First-principles data

formula	space group	system	method	remark	result
CaH6LuNa	P-6, no. 174	neutral helium interstitial (He_i), 27-atom supercell, referenced to the pure elements	AM05	doubtful: it includes the strain energy of another functional's geometry	defect formation energy 0.82 eV
Al7Zn2	P-31m, no. 162	cadmium on the zinc site (CdZn), site fraction 1/6	DFT (LDA)	doubtful	density of states within about 0.4 eV of the Fermi level 0.332 states/eV per atom